DFT results

According to optB88-vdW//rev-vdW-DF2, *NH3 → *NH2 + *H on Mo(110) predosed with chlorine to 5.3 atoms nm⁻² (1.12 nm² cell) (remark: the same calculation in rev-vdW-DF2 missed its lab check on clean surfaces' barriers; the layer rearranges into a higher form than its reference, and a lower one may exist) has an activation energy from the adsorbed reactant of 1.05 eV, an activation barrier for the back reaction starting from separately adsorbed products of 1.56 eV and a change in apparent activation energy relative to the clean surface, both measured from the gas phase of 0.38 eV. At the rev-vdW-DF2 level, the loss of one O atom from adsorbed N2O to the Ru(0001) surface, leaving N2* and O*, at a CO precoverage of 7.9 per nm² (1.02 nm² cell) (remark: this method missed its lab check on clean surfaces' barriers) shows an activation energy from the adsorbed reactant of 0.20 eV, an activation barrier for the back reaction starting from separately adsorbed products of 3.03 eV, an ETS − E(gas-phase reactant) of -0.68 eV and a change in apparent activation energy relative to the clean surface, both measured from the gas phase of 0.52 eV.